Computed values

free-standing (111) slab of polar orthorhombic (Pca21) Hf$_{0.5}$Zr$_{0.5}$O$_2$ with 3 cation layers, polarized along c, alternating planes of hafnium and zirconium, 4 oxygen per 45 Å² of each face exchanged for 2 fluorine apiece by PBEsol on r2SCAN+rVV10 geometries (remark: not checked against measurements; includes the effect of the field from its faces' net charge; it may have no barrier to the lower form; only metastable) -> excess energy normalised to surface area, averaged over both sides, taking the crystal and free HF and H$_2$O at 0 K as zero -0.809 J/m², total energy referenced to the monoclinic (P21/c) bulk crystal and isolated HF and H$_2$O at T = 0 K -327.0 meV per cation
free-standing (001) slab of polar orthorhombic (Pca21) HfO$_2$ with 6 cation layers, polar axis: c, cell area: 26 Å², H$_2$O uptake: 1 per face per cell, face labels: as-cut polarization by PBEsol on r2SCAN+rVV10 geometries (remark: not checked against measurements; the film left that phase as it relaxed, and what it became depends on the search) -> slab energy in excess of the bulk crystal and free H$_2$O at 0 K, divided by the total area of both surfaces 0.416 J/m², total energy referenced to the bulk monoclinic (P21/c) crystal and isolated H$_2$O molecules at T = 0 K 173.4 meV per cation
unsupported (112) nanosheet comprising 8 cationic layers of t-ZrO$_2$ (P42/nmc), Miller indices based on a 3.6 × 3.6 × 5.2 Å unit cell, relaxed in-plane lattice constants, areas taken before relaxation, unpassivated by r2SCAN+rVV10 (remark: not checked against measurements; the film left that phase as it relaxed, and what it became depends on the search) -> surface excess energy per unit area relative to the parent crystal, averaged over both sides 1.318 J/m², energy with respect to the bulk monoclinic (P21/c) phase 441.1 meV per cation
unsupported (0001) film of hexagonal (P-3m1) La$_2$O$_3$, 4 cation layers thick, indices based on a 3.9 × 3.9 × 6.1 Å unit cell, 2×2 supercell, coverage of 5 HF per 53 Å² on each side by PBEsol on r2SCAN+rVV10 geometries (remark: not checked against measurements; the film left that phase as it relaxed, and what it became depends on the search; the phase may yet survive in DFT) -> slab energy in excess of the bulk crystal and free HF at 0 K, divided by the total area of both surfaces -1.958 J/m², energy referenced to the hexagonal bulk (P-3m1) and free HF at 0 K -816.4 meV per cation, total-energy change on adsorption per HF added to the pristine slab (negative if stabilizing) -1.836 eV